{"compound": "HfSSe(Se-Hf-S)/ZrS2, halfway between AbC AcB and AbC BaC, HfSSe on top and its atoms listed from the bottom", "system": "site order bottom to top, uppercase = anion, coherently strained layers", "method": "r²SCAN+rVV10", "remark": "not checked against measurements", "energy referenced to the AbC AcB stacking order [meV per unit cell]": 14.20, "interlayer spacing d (between the facing atomic planes) [angstrom]": 3.222, "potential step ΔV (upper minus lower vacuum) [mV]": 72.1}